Within MACE-MPA-0+D3(BJ) (machine-learned potential), rhombohedral ordered In0.5Ga0.5S0.5Se0.5 (#160) is found to have a wavenumber of the lowest-lying optical phonon at the Brillouin zone centre (negative if imaginary) of 58.42 cm-1.